First-principles data

HfMo2N (Cmmm) | r2SCAN | formation energy -0.49 eV per atom
Ga₄P₂AsSb (P-42m) | PBEsol | formation energy -0.26 eV per atom
CoBiTe (Pmn2₁) | r2SCAN+rVV10 | formation energy -0.08 eV per atom
AuPd2Zn (P4/mmm) | r2SCAN | formation energy -0.36 eV per atom